1. TeO2 (No. 41): HSE06+D3(BJ) (remark: doubtful) theoretical bandgap energy 0.4 eV [measured: TeO2 (amorphous): optical gap 3.79 eV (bulk glass)]
2. AgCuHgGeS4 (I-4), -3% uniaxial strain along [100], other dimensions held: HSE06 hybrid DFT theoretical bandgap energy 1.2 eV
3. CaHfPb2O6 (No. 99), same cell size and shape as BaHfPb2O6: HSE06 hybrid DFT (remark: doubtful: two programs disagree under PBEsol) theoretical bandgap energy 2.2 eV
4. SiS2 (Fd-3m): HSE06 hybrid DFT theoretical bandgap energy 0.0 eV
5. Cs4Mg2Cd2Sb3As (No. 42): PBE0-1/3 theoretical bandgap energy 1.9 eV
6. W2Se (No. 12), same cell size and shape as Nb2Se: DFT (PBEsol) theoretical bandgap energy 0.0 eV
7. MAX-phase Zr2GaC: SCAN theoretical bandgap energy 0.0 eV
8. EuC2 (C2/c): HSE06 hybrid DFT (remark: doubtful) theoretical bandgap energy 0.3 eV
9. CuAgBiF8 (No. 8), -2.25% strain applied along the [100] axis: r2SCAN meta-GGA (remark: doubtful: the gap is so narrow that the bands may be crossed or inverted) theoretical bandgap energy 0.1 eV
10. Hf4Pt4AlInSb2 (No. 82): WC theoretical bandgap energy 0.9 eV
11. Bi4Te4SeS (P2/m), -0.75% uniaxial strain along [010]: PBEsol0 theoretical bandgap energy 1.4 eV
12. Ti3FeTe6 (No. 148): r2SCAN meta-GGA theoretical bandgap energy 0.0 eV
13. Cs2Rh2NiS4 (No. 67), (001) plane strained biaxially by -2.4%: r2SCAN0 theoretical bandgap energy 1.2 eV
14. Ba3Lu2Se6 (I4/mmm): DFT (PBEsol) theoretical bandgap energy 1.1 eV
15. Bi2S2Te (No. 160): DD-r2SCANH theoretical bandgap energy 0.9 eV
16. Ba2SiO4 (No. 11): HSE06 hybrid DFT theoretical bandgap energy 6.0 eV
17. HfSi3C4 (No. 215), ordered Imm2 structure with 50% unlike-atom pairs: evGW0@r2SCAN theoretical bandgap energy 2.1 eV
18. Zr3Co3Zn2Hg (No. 38), (001) plane strained biaxially by -4.5%: HSE06 hybrid DFT theoretical bandgap energy 0.0 eV
19. LaAu4Ag (No. 216): HSE06 hybrid DFT theoretical bandgap energy 0.0 eV
20. Ti4Pd3Au (Pm): HSE06 hybrid DFT theoretical bandgap energy 0.0 eV
21. SnTi2Te3Se3 (No. 156), same cell size and shape as SnPd2Te3Se3: HSE06+D3(BJ) theoretical bandgap energy 0.0 eV
22. Ba2RuHgN (No. 123): DFT-LDA theoretical bandgap energy 0.0 eV
23. Li5PS4Cl2 (No. 38), uniaxially strained by -4.5% along [010], zero transverse strain: r2SCAN meta-GGA theoretical bandgap energy 2.8 eV
24. C14H10N4O4 (No. 2), at 1.5 GPa: rVV10 theoretical bandgap energy 2.4 eV
25. C5H8F4N2O (No. 15): mBEEF theoretical bandgap energy 5.0 eV
26. NpAs2 (Cmce): DFT (PBEsol) theoretical bandgap energy 0.0 eV
27. γ-Si3N4 (Fd-3m), -0.8% uniaxial strain along [110]: r2SCAN meta-GGA theoretical bandgap energy 3.9 eV [measured: unstrained Si3N4 (γ, spinel, Fd-3m): band gap 5.05 eV]
28. MgSn5S6 (No. 12): HSE06 hybrid DFT theoretical bandgap energy 0.7 eV
29. Mg2SbP3 (No. 36): DD-r2SCANH theoretical bandgap energy 1.6 eV
30. AuCuFe2O4 (No. 187), (0001) plane strained biaxially by -2.4%: PBEsol+SOC theoretical bandgap energy 0.0 eV
31. Hf3TaAl2C2 (P3m1): r2SCAN meta-GGA theoretical bandgap energy 0.0 eV
32. LiTaS3 (No. 62), (010) plane strained biaxially by +3%: HSE06 hybrid DFT theoretical bandgap energy 1.7 eV